First-principles data

Q: What does r²SCAN give for Ta substituting for Hf in CaHfIr in P4/nmm (1 in 8)?
A: The D(E) averaged from about 0.4 eV below to about 0.4 eV above EF is 0.852 states/eV per atom.

Task: estimate the r2SCAN+rVV10 result for neutral V_K (12-fold site) in Ruddlesden-Popper K₃Cu₂F₇ (24-atom cell, from the pure elements).
Answer: formation enthalpy 4.74 eV

Q: What does PBEsol+DMFT give for Cd substituting for Ag (site 3 of 3) in CoAg in P-3m1 (16.7% Cd)?
A: The highest long-lived on-site d-electron moment in the paramagnetic (PM) phase is 1.515 Bohr magnetons and the largest instantaneous d-shell magnetic moment is 1.829 Bohr magnetons.

Q: What does BLYP give for the tetragonal Mg₅La₄Y (110) surface in #123 (11.0 Å film) (remark: doubtful)?
A: The D(E) averaged from about 0.2 eV below to about 0.2 eV above EF is 1.136 states/eV per atom.